Task: estimate the DFT (PBEsol) result for Ni₅CoZrSi₆ [Cmm2].
Answer: energy of mixing from ZrCo6Si6 and ZrNi6Si6 in the P6/mmm structure 2.045 meV/atom